CuNaSi in #194 / PET-MAD-S 1.6 (machine-learned potential) / V/N: 20.5 Å³/atom
Y2LuB6 in R-3m / PBEsol / V/N: 11.5 Å³/atom